DFT-LDA run on ZrNCl (space group R-3m), neutral N vacancy, 24-atom cell (remark: doubtful) finished: net spin moment of the cell = 0.000 μB, largest spin moment on one atom = 0.000 μB
HSE03 run on InGa3S4 (space group #156), cadmium replacing indium, 1-in-4 replacement (remark: doubtful) finished: net spin moment of the cell = 0.500 μB, largest spin moment on one atom = 0.041 μB
PBE+D3(BJ) run on AlBP2 (space group #156), germanium replacing boron (site 3 of 3), 1-in-9 replacement (remark: doubtful) finished: net spin moment of the cell = 0.016 μB, largest spin moment on one atom = 0.004 μB
DFT (PBE) run on Ruddlesden–Popper Li2SrNb2O7 (space group #63), fluorine replacing oxygen (site 1 of 4), 1-in-14 replacement (remark: doubtful) finished: net spin moment of the cell = 0.250 μB, largest spin moment on one atom = 0.140 μB
PBEsol+D3(BJ) run on Cd6SSe5 (space group #8), neutral cadmium vacancy (site 2 of 6), 24 atoms per supercell (remark: doubtful: the moment doesn't fit the electron count, so bands are partly filled on this k-mesh) finished: net spin moment of the cell = 1.458 μB, largest spin moment on one atom = 0.319 μB
DFT-LDA run on Cd2PI (space group #156), neutral cadmium vacancy (4-fold site), 36 atoms per supercell (remark: doubtful: the moment doesn't fit the electron count, so bands are partly filled on this k-mesh) finished: net spin moment of the cell = 0.999 μB, largest spin moment on one atom = 0.855 μB
DFT (PBE) run on normal spinel magnesium gallium oxide, neutral magnesium-on-gallium antisite, 28 atoms per supercell (remark: doubtful) finished: net spin moment of the cell = 0.996 μB
PBE+D3(BJ) run on WMo3S4Se4 (space group #156), arsenic replacing sulfur (site 2 of 4), x_As = 25% (remark: doubtful) finished: net spin moment of the cell = 0.428 μB, largest spin moment on one atom = 0.210 μB